{"formula": "SnTiSe", "sg": "P3m1, No. 156", "xc": "MACE-MPA-0 (machine-learned potential)", "volume [Å³/atom]": 21.6}
{"formula": "ordered W0.5Mo0.5", "sg": "Cmmm, No. 65", "case": "+2.4% equibiaxial strain in (100), other strain components zero", "xc": "LDA", "density of states within about 0.2 eV of the Fermi level [states/eV per atom]": 0.568, "mean Fermi velocity [10⁵ m/s]": 7.522, "energy relative to the unstrained cell [meV/atom]": 35.96, "mean in-plane stress, positive in tension [GPa]": 15.85}
{"formula": "ordered Mg0.75Cd0.25S", "sg": "Pm-3m, No. 221", "xc": "PET-OMat-S (machine-learned potential)", "volume [Å³/atom]": 18.7}
{"formula": "2H-MoTe2", "sg": "P63/mmc", "case": "+4.5% biaxial strain in the (0001) plane, other dimensions held", "experimental value": "unstrained MoTe2 (2H, P63/mmc): band gap 1.0 eV", "xc": "rev-vdW-DF2", "calculated band gap [eV]": 0.36}
{"formula": "B20 CoSi", "case": "ε_biax = -4.5% in the (001) plane", "xc": "LDA", "calculated band gap [eV]": 0.00}
{"formula": "Pd3PtCo3W", "sg": "P-4m2, No. 115", "xc": "MACE-MPA-0 (machine-learned potential)", "remark": "without LO-TO splitting", "highest zone-center phonon frequency [cm-1]": 211}
{"formula": "Sn2AuSb2", "sg": "Aea2, No. 41", "xc": "RPBE", "calculated band gap [eV]": 0.00}
{"formula": "HfZrSn4S12", "case": "sheet, +4% uniaxial strain along a shortest lattice vector, other dimensions held", "xc": "GGA-PBE", "mean electron effective mass [m_e]": 0.73}